Relaxed structures from a DFT study of Re at the coincidence interface of Cu(111) with N-terminated WC-type TaN(0001)

They can include metastable forms and reference structures, such as a clean host or a free molecule. Learned potentials proposed many of the starting structures, and made any amorphous part.

A slab (Cu83N36ReTa27, net moment 0.6 μB), relaxed in r2SCAN with the first 30 atoms held:
147
Lattice="7.5849 4.3791 0 -7.5849 4.3791 0 0 0 35.15" pbc="T T F"
Ta 0.838 1.462 13.418
Ta -1.683 2.925 13.418
Ta 3.374 2.925 13.418
Ta -4.218 4.389 13.418
Ta 0.839 4.39 13.418
Ta 5.895 4.39 13.418
Ta -1.69 5.841 13.418
Ta 3.366 5.841 13.418
Ta 0.846 7.304 13.418
N -3.373 2.926 14.565
N 1.684 2.925 14.565
N -0.845 7.305 14.565
N -0.845 1.466 14.683
N -5.901 4.385 14.675
N -0.845 4.385 14.675
N 4.212 4.385 14.675
N -3.373 5.845 14.683
N 1.684 5.845 14.683
Cu 0.448 0.782 16.236
Cu -0.899 2.927 16.236
Cu 4.157 2.927 16.236
Cu -4.612 5.067 16.236
Cu 0.445 5.067 16.236
Cu 5.502 5.067 16.236
Cu -2.08 5.161 16.236
Cu 2.977 5.161 16.236
Cu 1.629 7.306 16.236
Cu -3.373 2.926 16.441
Cu 1.684 2.925 16.441
Cu -0.845 7.305 16.441
Re 2.526 1.466 5.526
N 1.682 2.928 6.315
N -5.903 4.382 6.314
N -3.37 5.845 6.314
N -0.858 4.363 6.446
N 1.709 5.845 6.446
N -0.858 7.328 6.446
N -0.804 1.466 6.471
N -3.394 2.961 6.471
N 4.191 4.35 6.471
Ta -1.683 2.934 7.466
Ta 5.902 4.377 7.466
Ta 3.359 5.845 7.466
Ta 0.819 4.422 7.553
Ta -1.645 5.845 7.553
Ta 0.82 7.268 7.553
Ta 0.824 1.466 7.655
Ta 3.377 2.94 7.655
Ta -4.208 4.372 7.656
N -0.839 1.466 9.107
N -3.376 2.93 9.107
N 1.685 2.923 9.095
N -5.9 4.388 9.095
N -0.838 4.398 9.099
N 4.209 4.38 9.107
N -3.377 5.845 9.095
N 1.669 5.845 9.099
N -0.838 7.292 9.1
Ta 0.838 1.466 10.521
Ta -1.688 2.926 10.497
Ta 3.37 2.929 10.521
Ta -4.214 4.383 10.521
Ta 0.84 4.386 10.503
Ta 5.898 4.385 10.497
Ta -1.686 5.845 10.503
Ta 3.369 5.845 10.497
Ta 0.84 7.304 10.503
N -0.849 1.466 11.929
N -3.371 2.922 11.923
N 1.683 2.926 11.929
N -5.902 4.385 11.934
N -0.846 4.384 11.925
N 4.214 4.389 11.928
N -3.372 5.845 11.935
N 1.686 5.845 11.926
N -0.846 7.307 11.92
Cu -5.903 4.384 18.298
Cu -0.847 4.384 18.297
Cu 4.21 4.385 18.297
Cu -2.104 2.175 18.365
Cu 0.397 2.2 18.365
Cu 2.952 2.175 18.366
Cu -3.36 4.401 18.366
Cu 1.697 4.401 18.364
Cu 6.753 4.4 18.365
Cu -2.132 6.579 18.366
Cu 0.423 6.554 18.365
Cu 2.925 6.579 18.365
Cu -0.847 1.465 20.434
Cu 1.679 1.457 20.414
Cu -4.644 3.661 20.414
Cu -2.104 3.656 20.412
Cu 0.415 3.66 20.411
Cu 2.952 3.656 20.412
Cu 5.468 3.66 20.41
Cu -3.376 5.844 20.437
Cu -0.851 5.835 20.411
Cu 1.68 5.846 20.434
Cu 4.207 5.838 20.411
Cu 0.424 8.035 20.411
Cu 0.42 0.733 22.488
Cu -3.374 2.927 22.476
Cu -0.843 2.926 22.482
Cu 1.684 2.925 22.476
Cu 4.208 2.927 22.488
Cu -4.641 5.114 22.494
Cu -2.111 5.113 22.488
Cu 0.415 5.114 22.484
Cu 2.947 5.117 22.483
Cu 5.473 5.114 22.484
Cu -0.849 7.303 22.47
Cu 1.681 7.309 22.488
Cu -2.107 2.198 24.544
Cu 0.427 2.193 24.548
Cu -0.845 4.382 24.546
Cu 1.686 4.387 24.544
Cu 4.208 4.389 24.546
Cu 6.739 4.381 24.543
Cu -2.115 6.572 24.547
Cu 0.414 6.577 24.543
Cu 2.948 6.584 24.547
Cu 2.946 2.195 24.558
Cu -5.899 4.388 24.561
Cu -3.376 4.386 24.558
Cu -0.843 1.467 26.594
Cu 1.704 1.455 26.646
Cu 2.946 3.646 26.606
Cu -4.637 3.68 26.646
Cu -2.119 3.66 26.606
Cu 0.419 3.653 26.596
Cu 5.475 3.653 26.595
Cu -3.393 5.835 26.641
Cu -0.848 5.847 26.594
Cu 1.685 5.848 26.594
Cu 4.208 5.847 26.596
Cu 0.427 8.04 26.605
Cu 0.392 0.734 28.616
Cu -3.362 2.905 28.618
Cu -0.845 2.924 28.645
Cu 1.67 2.947 28.618
Cu 4.22 2.948 28.615
Cu -2.088 5.113 28.615
Cu 2.945 5.118 28.645
Cu 5.473 5.115 28.65
Cu -0.85 7.303 28.642
Cu 1.667 7.284 28.616
Cu 0.417 5.114 28.65

A slab (Cu83N36ReTa27, net moment 1.6 μB), relaxed in r2SCAN with the first 30 atoms held:
147
Lattice="7.5849 4.3791 0 -7.5849 4.3791 0 0 0 35.15" pbc="T T F"
Ta 0.838 1.462 13.418
Ta -1.683 2.925 13.418
Ta 3.374 2.925 13.418
Ta -4.218 4.389 13.418
Ta 0.839 4.39 13.418
Ta 5.895 4.39 13.418
Ta -1.69 5.841 13.418
Ta 3.366 5.841 13.418
Ta 0.846 7.304 13.418
N -3.373 2.926 14.565
N 1.684 2.925 14.565
N -0.845 7.305 14.565
N -0.845 1.466 14.683
N -5.901 4.385 14.675
N -0.845 4.385 14.675
N 4.212 4.385 14.675
N -3.373 5.845 14.683
N 1.684 5.845 14.683
Cu 0.448 0.782 16.236
Cu -0.899 2.927 16.236
Cu 4.157 2.927 16.236
Cu -4.612 5.067 16.236
Cu 0.445 5.067 16.236
Cu 5.502 5.067 16.236
Cu -2.08 5.161 16.236
Cu 2.977 5.161 16.236
Cu 1.629 7.306 16.236
Cu -3.373 2.926 16.441
Cu 1.684 2.925 16.441
Cu -0.845 7.305 16.441
N -0.844 1.464 6.496
N -3.372 2.924 6.496
N 1.685 2.924 6.496
N -5.9 4.383 6.495
N -0.844 4.383 6.495
N 4.213 4.383 6.496
N -3.372 5.843 6.495
N 1.685 5.843 6.495
N -0.844 7.303 6.496
Ta 0.84 1.467 7.539
Ta -1.688 2.927 7.539
Ta 3.369 2.927 7.539
Ta -4.216 4.386 7.539
Ta 0.84 4.386 7.539
Ta 5.897 4.386 7.539
Ta -1.688 5.846 7.539
Ta 3.368 5.846 7.539
Ta 0.84 7.306 7.539
N -0.845 1.466 9.103
N -3.373 2.926 9.104
N 1.683 2.926 9.104
N -5.902 4.386 9.104
N -0.845 4.386 9.103
N 4.211 4.386 9.103
N -3.373 5.845 9.103
N 1.683 5.845 9.103
N -0.845 7.305 9.104
Ta 0.841 1.466 10.509
Ta -1.688 2.925 10.509
Ta 3.369 2.925 10.51
Ta -4.216 4.385 10.509
Ta 0.841 4.385 10.509
Ta 5.897 4.385 10.509
Ta -1.687 5.845 10.509
Ta 3.369 5.845 10.509
Ta 0.841 7.305 10.509
N -0.845 1.466 11.931
N -3.373 2.926 11.925
N 1.684 2.926 11.925
N -5.901 4.385 11.931
N -0.844 4.385 11.931
N 4.212 4.385 11.931
N -3.373 5.845 11.931
N 1.683 5.845 11.931
N -0.844 7.305 11.925
Cu -5.904 4.384 18.297
Cu -0.848 4.383 18.299
Cu 4.209 4.384 18.299
Cu -2.104 2.174 18.367
Cu 0.396 2.199 18.364
Cu 2.952 2.173 18.365
Cu -3.362 4.4 18.364
Cu 1.697 4.4 18.367
Cu 6.752 4.399 18.367
Cu -2.132 6.578 18.365
Cu 0.422 6.553 18.367
Cu 2.924 6.578 18.364
Cu -0.848 1.465 20.436
Cu 1.677 1.457 20.411
Cu -4.645 3.658 20.41
Cu -2.107 3.657 20.411
Cu 0.411 3.659 20.412
Cu 2.952 3.652 20.411
Cu 5.469 3.659 20.414
Cu -3.375 5.845 20.434
Cu -0.851 5.837 20.414
Cu 1.68 5.844 20.436
Cu 4.205 5.835 20.412
Cu 0.425 8.035 20.412
Cu 0.416 0.738 22.486
Cu -3.375 2.922 22.473
Cu -0.852 2.931 22.485
Cu 1.679 2.926 22.473
Cu 4.214 2.928 22.487
Cu -4.64 5.114 22.478
Cu -2.107 5.116 22.487
Cu 0.417 5.114 22.49
Cu 2.947 5.107 22.485
Cu 5.473 5.114 22.49
Cu -0.84 7.307 22.474
Cu 1.683 7.303 22.486
Cu 0.408 2.203 24.546
Cu 2.946 2.2 24.533
Cu -5.906 4.383 24.534
Cu -3.371 4.382 24.533
Cu -2.099 6.581 24.546
Cu 2.948 6.563 24.546
Cu -2.115 2.196 24.557
Cu -0.849 4.389 24.559
Cu 1.681 4.381 24.557
Cu 4.213 4.381 24.559
Cu 6.742 4.387 24.557
Cu 0.421 6.576 24.557
Cu -0.853 1.47 26.623
Cu 1.668 1.473 26.579
Cu -4.64 3.64 26.579
Cu 2.945 3.65 26.621
Cu -2.116 3.657 26.621
Cu 0.41 3.657 26.623
Cu 5.48 3.657 26.624
Cu -0.842 5.849 26.624
Cu 1.682 5.838 26.623
Cu 4.208 5.837 26.623
Cu -3.364 5.851 26.578
Cu 0.421 8.036 26.622
Re -4.643 5.113 28.627
Cu 0.398 0.739 28.699
Cu -3.374 2.907 28.697
Cu -0.855 2.927 28.676
Cu 1.666 2.935 28.697
Cu 4.22 2.935 28.698
Cu -2.098 5.119 28.698
Cu 0.414 5.114 28.669
Cu 2.943 5.107 28.676
Cu 5.471 5.112 28.669
Cu -0.844 7.306 28.677
Cu 1.675 7.286 28.7
